interstitial Ga near a-SiO2 on a-InGaZnO4, model 2, 2.3 Å into the amorphous SiO2 from interface 2, bonded to 5 O at charge +3, bonded to 1 O at charge +1
functional: HISS
remark: one site in one model; not converged with the cell's size; an unsure charge correction; its depth differs with its charge; the same calculation in HSE06 missed its lab check
defect level (+3/+1) above EV of a-InGaZnO4: 3.38 eV